DFT results

## In2Ga3AlP6 [P3m1], on the lattice of In2Ga3AlAs6
PBEsol results
bulk modulus K: 44 GPa

## Ga8SnGeO16 [P-1]
MACE-MPA-0+D3(BJ) (machine-learned potential) results
bulk modulus K: 147 GPa

## ordered Si0.5Ge0.5 [P63/mmc]
LDA results
bulk modulus K: 84 GPa

## ordered Ta0.5Nb0.5W [F-43m]
PBE results
bulk modulus K: 243 GPa